Computed values

intermetallic Ru$_2$RhNi$_2$Pt$_5$ (space group R$\bar{3}$m, #166); SevenNet-l3i5 (machine-learned potential); lowest ω$_{opt}$(Γ) (< 0 if imaginary) 43.94 cm⁻¹
ordered Cd$_{0.625}$Mg$_{0.375}$S$_{0.875}$Te$_{0.125}$ (space group Cm, #8); PET-OMat-S (machine-learned potential); lowest ω$_{opt}$(Γ) (< 0 if imaginary) 37.60 cm⁻¹
Ge$_6$Si$_3$C (space group R3m, #160); PET-MAD-S 1.6 (machine-learned potential); lowest ω$_{opt}$(Γ) (< 0 if imaginary) 54.68 cm⁻¹
intermetallic VNb$_2$Mn$_3$ (space group I4/mmm, #139); MACE-MPA-0 (machine-learned potential); lowest ω$_{opt}$(Γ) (< 0 if imaginary) 90.35 cm⁻¹
CaIn2Se4 (space group P-42m); GGA-PBEsol; lowest ω$_{opt}$(Γ) (< 0 if imaginary) 48.82 cm⁻¹
C8H6I4 (space group P-1), at 4.5 GPa; rVV10; lowest ω$_{opt}$(Γ) (< 0 if imaginary) 36.46 cm⁻¹
LaAgZn$_2$Si (lanthanum silver zinc silicide) (space group Imm2, #44); PET-OMAD-S (machine-learned potential); lowest ω$_{opt}$(Γ) (< 0 if imaginary) 76.52 cm⁻¹
intermetallic Zr$_2$FeNi$_9$ (space group P4/mmm, #123); EAM (force field); lowest ω$_{opt}$(Γ) (< 0 if imaginary) 85.02 cm⁻¹
Mn2Fe5Co3 (space group P2/m); MEAM (force field); lowest ω$_{opt}$(Γ) (< 0 if imaginary) 72.56 cm⁻¹
WAu5 (space group Cmmm); PET-OMat-S (machine-learned potential); lowest ω$_{opt}$(Γ) (< 0 if imaginary) 44.58 cm⁻¹
Ca2CN2H2 (space group P-3m1); PET-OMat-S (machine-learned potential); lowest ω$_{opt}$(Γ) (< 0 if imaginary) 104.1 cm⁻¹
intermetallic MnNi$_5$Ag$_6$ (space group Immm, #71); GGA-PBEsol; lowest ω$_{opt}$(Γ) (< 0 if imaginary) 79.49 cm⁻¹
Sc$_4$H$_{11}$F (space group Cm, #8); GGA-PBEsol; lowest ω$_{opt}$(Γ) (< 0 if imaginary) 126.5 cm⁻¹
Mg3WPt12 (space group P4/mmm); EAM (force field); lowest ω$_{opt}$(Γ) (< 0 if imaginary) 32.52 cm⁻¹
Li$_2$MnAlO$_4$ (lithium manganese aluminum oxide) (space group Pmn2$_1$, #31); PET-OMat-S (machine-learned potential); lowest ω$_{opt}$(Γ) (< 0 if imaginary) 149.0 cm⁻¹
TcAuF$_6$ (technetium gold fluoride) (space group R$\bar{3}$, #148); PET-MAD-S 1.6 (machine-learned potential); lowest ω$_{opt}$(Γ) (< 0 if imaginary) 54.03 cm⁻¹
Zn6Te5S (space group I222); MACE-MPA-0 (machine-learned potential); lowest ω$_{opt}$(Γ) (< 0 if imaginary) 46.32 cm⁻¹
intermetallic Ti$_3$Ru$_2$Cu (space group P4/mmm, #123); PET-MAD-S 1.6 (machine-learned potential); lowest ω$_{opt}$(Γ) (< 0 if imaginary) 95.58 cm⁻¹
ScMnSi (scandium manganese silicide) (space group P4/nmm, #129); r²SCAN; lowest ω$_{opt}$(Γ) (< 0 if imaginary) 173.6 cm⁻¹
Mn5Ge (space group R32); r²SCAN (remark: not the ground state; doubtful); lowest ω$_{opt}$(Γ) (< 0 if imaginary) 121.1 cm⁻¹
PtNi3Ge2Si2 (space group Pm); MACE-MPA-0 (machine-learned potential); lowest ω$_{opt}$(Γ) (< 0 if imaginary) 79.96 cm⁻¹
LiIn3P2Te2 (space group P-4m2); N12; lowest ω$_{opt}$(Γ) (< 0 if imaginary) 35.82 cm⁻¹
CTe2 (space group Cmce); rVV10; lowest ω$_{opt}$(Γ) (< 0 if imaginary) 30.16 cm⁻¹
intermetallic Pt$_5$Mn (space group P4/mmm, #123); GGA-PBEsol (remark: not the ground state); lowest ω$_{opt}$(Γ) (< 0 if imaginary) 51.10 cm⁻¹